Calculated properties

NiSi2 (Fm-3m), Ru substituting for Ni, 1 in 8; GGA-PBE; density of states N(E) averaged over approximately E_F ± 0.4 eV 0.277 states/eV per atom
PTaC2, Sb substituting for P (4-fold site) in a sheet, 1 in 8; GGA-PBE; density of states N(E) averaged over approximately E_F ± 0.4 eV 0.283 states/eV per atom
Au4 Ti1 (No. 12), Ag substituting for Au (AgAu), substituted fraction x = 1/24; GGA-PBEsol (remark: doubtful); density of states N(E) averaged over approximately E_F ± 0.4 eV 0.488 states/eV per atom
ordered Hf0.5Ti0.5Si2 (No. 38), neutral Ti-site vacancy (VTi), 30-atom supercell; GGA-PBE; density of states N(E) averaged over approximately E_F ± 0.4 eV 0.247 states/eV per atom
Cl3 P1 Y2 (No. 123), S substituting for P (SP), substituted fraction x = 1/4; GGA-PBEsol; density of states N(E) averaged over approximately E_F ± 0.4 eV 0.140 states/eV per atom
CdSnSb2 (P3m1); WC; density of states N(E) averaged over approximately E_F ± 0.4 eV 0.265 states/eV per atom
Ga1 In2 S4 (No. 156), neutral In-site vacancy (VIn) (4-fold site), 28-atom supercell; r2SCAN+rVV10 (remark: doubtful); density of states N(E) averaged over approximately E_F ± 0.4 eV 0.116 states/eV per atom
C2 N3 Ti5 (No. 139), W substituting for Ti (WTi) (next to 1 C and 5 N), 20% W substitution; GGA-PBE; density of states N(E) averaged over approximately E_F ± 0.4 eV 0.414 states/eV per atom
Ta5NbN6 (Cm); DFT-LDA (remark: doubtful); density of states N(E) averaged over approximately E_F ± 0.4 eV 0.122 states/eV per atom
Ge2 Si4 W3 (No. 12); GGA-PBE; density of states N(E) averaged over approximately E_F ± 0.4 eV 0.164 states/eV per atom
Ag1 Cu2 Sn1 (No. 31); GGA-PBEsol; density of states N(E) averaged over approximately E_F ± 0.4 eV 0.265 states/eV per atom
Cu6SeS5 (P3m1), neutral S vacancy (site 1 of 5), 36-atom cell; GGA-PBE; density of states N(E) averaged over approximately E_F ± 0.4 eV 0.406 states/eV per atom
Re1 Ta1 (No. 65), Nb substituting for Ta (NbTa), substituted fraction x = 1/16; GGA-PBE; density of states N(E) averaged over approximately E_F ± 0.4 eV 0.515 states/eV per atom
C2 Hf1 Ta1 (No. 123), F substituting for C (FC) (next to 2 Hf and 4 Ta), substituted fraction x = 1/16; GGA-PBEsol; density of states N(E) averaged over approximately E_F ± 0.4 eV 0.284 states/eV per atom
BiGaTe3 (C2/m); GGA-PBEsol; density of states N(E) averaged over approximately E_F ± 0.4 eV 0.492 states/eV per atom
Ge1 Si1 Ti1 (No. 44), Al substituting for Ge (AlGe), 20% Al substitution; GGA-PBE; density of states N(E) averaged over approximately E_F ± 0.4 eV 0.594 states/eV per atom
C2 Ge2 Si3 Sn1 (No. 6), P substituting for C (PC) (next to 3 Si and 1 Sn), 25% P substitution; DFT-LDA; density of states N(E) averaged over approximately E_F ± 0.4 eV 0.135 states/eV per atom
ordered Si0.5Ge0.125Sn0.375 (No. 8); rVV10; density of states N(E) averaged over approximately E_F ± 0.4 eV 0.077 states/eV per atom
TaMoS2Se2 (P-6m2), Fe substituting for Ta, 1 in 4; DFT-LDA; density of states N(E) averaged over approximately E_F ± 0.4 eV 0.256 states/eV per atom
As1 In2 N1 (No. 160), Cd substituting for In (CdIn) (3-fold site), ε_biaxial = -2%, strain plane (0001) in the ordered-cell basis, Cd doping level 12.5%; r2SCAN+SOC; density of states N(E) averaged over approximately E_F ± 0.4 eV 0.158 states/eV per atom
Mo1 S2 Ta1 Te2 (No. 156); PBE+D3(BJ) (remark: doubtful); density of states N(E) averaged over approximately E_F ± 0.4 eV 0.453 states/eV per atom
C2 Si1 W1 (No. 186), neutral Si antisite on the C site (SiC) (4-fold site), 32-atom supercell; GGA-PBEsol; density of states N(E) averaged over approximately E_F ± 0.4 eV 0.389 states/eV per atom
Ag1 Se1 (No. 216), neutral Se-site vacancy (VSe), 32-atom supercell; GGA-PBEsol; density of states N(E) averaged over approximately E_F ± 0.4 eV 0.747 states/eV per atom
hexagonal Laves phase ZrAl2, neutral Zr-site vacancy (VZr), 36-atom supercell; LAK; density of states N(E) averaged over approximately E_F ± 0.4 eV 0.320 states/eV per atom
Al6 O1 Zr10 (No. 162), neutral Zr-site vacancy (VZr) (site 3 of 3), 34-atom supercell; GGA-PBE; density of states N(E) averaged over approximately E_F ± 0.4 eV 0.905 states/eV per atom
Hg1 Na6 Sb1 (No. 187); GGA-PBE; density of states N(E) averaged over approximately E_F ± 0.4 eV 0.368 states/eV per atom
Co1 Ni1 Si4 (No. 123), Pt substituting for Ni (PtNi), substituted fraction x = 1/4; AM05; density of states N(E) averaged over approximately E_F ± 0.4 eV 0.210 states/eV per atom
CaIn2Si2 (P4mm), Mg substituting for In, 25% Mg; DFT-LDA (remark: doubtful); density of states N(E) averaged over approximately E_F ± 0.4 eV 0.273 states/eV per atom
GeSi2C2Sn (Cm), neutral C vacancy (next to 3 Si and 1 Sn), 36-atom cell; r²SCAN; density of states N(E) averaged over approximately E_F ± 0.4 eV 0.139 states/eV per atom
As1 Ga2 In1 P2 (No. 99); GGA-PBEsol; density of states N(E) averaged over approximately E_F ± 0.4 eV 0.372 states/eV per atom
Cd1 Se1 Sn2 Te2 (No. 156); r²SCAN; density of states N(E) averaged over approximately E_F ± 0.4 eV 0.118 states/eV per atom
Ta2Nb2AsP3 (C2), Si substituting for P (next to 4 Nb and 2 Ta), 16.7% Si; r²SCAN (remark: doubtful); density of states N(E) averaged over approximately E_F ± 0.4 eV 0.289 states/eV per atom